Calculated properties

Task: estimate the DFT (r2SCAN) result for Mo2V3 in R-3m, no. 166 (at 3 gigapascals).
Answer: lowest optical phonon frequency at Γ (imaginary shown as negative) 209.8 cm⁻¹

Task: estimate the PET-OMAD-S (machine-learned potential) result for Au2SiSe3 in Cmc21, no. 36.
Answer: lowest optical phonon frequency at Γ (imaginary shown as negative) 31.90 cm⁻¹

Task: estimate the HSEsol+SOC result for Ga2Pt3Sr in P6/mmm, no. 191.
Answer: lowest optical phonon frequency at Γ (imaginary shown as negative) 52.51 cm⁻¹

Q: What does DFT (PBEsol) give for Al4AsS3 in I4/mmm, no. 139?
A: The lowest optical phonon frequency at Γ (imaginary shown as negative) is 95.61 cm⁻¹.

Q: What does PET-MAD-S 1.6 (machine-learned potential) give for Al3InSb2P2 in P3m1, no. 156 (under uniaxial strain of +0.5% in the [1-100] direction)?
A: The lowest optical phonon frequency at Γ (imaginary shown as negative) is 42.80 cm⁻¹.

Q: What does DFT (PBEsol) give for Ru6YP4 in P-6m2, no. 187?
A: The lowest optical phonon frequency at Γ (imaginary shown as negative) is 85.52 cm⁻¹, the phonon resistivity ρph perpendicular to c at T = 300 K is 59.55 micro-ohm cm, the phonon-limited resistivity along the c axis at 300 K is 19.68 micro-ohm cm, the λe-ph is 0.328 and the mean free path of electrons at 300 K is 6.518 nm.

Task: estimate the MACE-MPA-0 (machine-learned potential) result for CdSnGeZnSe4 in Pm, no. 6.
Answer: lowest optical phonon frequency at Γ (imaginary shown as negative) 44.29 cm⁻¹

Q: What does DFT (LDA) give for Sn2S3 in R-3m, no. 166?
A: The lowest optical phonon frequency at Γ (imaginary shown as negative) is 62.00 cm⁻¹.

Q: What does DFT (PBEsol) give for YLaIn4 in F-43m, no. 216?
A: The lowest optical phonon frequency at Γ (imaginary shown as negative) is 35.45 cm⁻¹.

Task: estimate the MACE-MPA-0 (machine-learned potential) result for CuPt-type AgPt.
Answer: lowest optical phonon frequency at Γ (imaginary shown as negative) 66.88 cm⁻¹

Task: estimate the SevenNet-l3i5 (machine-learned potential) result for CuPtAgAl in F-43m.
Answer: lowest optical phonon frequency at Γ (imaginary shown as negative) 101.8 cm⁻¹

Task: estimate the DFT (r2SCAN) result for Al4GeO8 in C2/m, no. 12 (under uniaxial strain of -1% in the [100] direction).
Answer: lowest optical phonon frequency at Γ (imaginary shown as negative) 174.3 cm⁻¹, average ε∞ 3.032 and directionally averaged long-wavelength refractive index 1.741